First-principles data

Within PET-OMAD-S (machine-learned potential), intermetallic TaMo (Fd-3m) is found to have a vL (polycrystal) of 4.670 km/s, a speed of sound (shear waves, polycrystal) of 2.136 km/s and a Debye temperature (elastic) of 282.6 K. S2Se4TeZn7 (Cm) was studied in GGA-PBEsol, where its vL (polycrystal) equals 4.504 km/s, its speed of sound (shear waves, polycrystal) equals 2.389 km/s and its Debye temperature (elastic) equals 283.1 K.